Calculated properties

## SiO<sub>2</sub> film on Si<sub>3</sub>N<sub>4</sub>, N atom (bonded to 3 Si at 1.70 to 1.76 Å; 2.9 Å from the defect's centre; 6.2 Å into the amorphous Si3N4 from the other interface) at an N vacancy (charge 0; spin moment 1 μB; 6.2 Å into the amorphous Si3N4 from the interface) in a stack
r²SCAN ΔSCF on HSE06 geometries results
remark: atoms' shifts narrowly missed their lab check; one small model of the interface; the mean of any spin-split line
core-level N 1s binding-energy shift (relative to the same atom without the defect): -0.34 eV